Calculated properties

compound; symmetry; system; functional; remark; result
TiTaAg2 intermetallic; P-6m2; same cell size and shape as TiTaCu2; GGA-PBEsol; -; "electronic density of states near the Fermi level (within about 0.2 eV) 0.912 states/eV per atom; unscreened plasma energy averaged over polarisation directions 4.737 eV; ωp (basal plane) 4.914 eV; unscreened plasma frequency along c 4.362 eV; directionally averaged resistivity–mean free path product 9.867 10⁻¹⁶ Ω m²; in-plane ρ0 × λ (⊥ c) 8.941 10⁻¹⁶ Ω m²"
rhombohedral antimony; -; -; vdW-DF-cx; doubtful: the k-mesh, or the interpolation on it, may be too coarse; electronic density of states near the Fermi level (within about 0.2 eV) 0.062 states/eV per atom
D022 titanium trialuminide; -; -; GGA-PBE; -; "electronic density of states near the Fermi level (within about 0.2 eV) 0.430 states/eV per atom; ⟨vF⟩ 4.650 10⁵ m/s"
tin germanide SnGe; F-43m; ε_biax = +0.8% in the (001) plane; GGA-PBE; -; "electronic density of states near the Fermi level (within about 0.2 eV) 0.060 states/eV per atom; strain-induced change in total energy 0.882 meV/atom; average in-plane normal stress (+ tensile, − compressive) 0.594 GPa"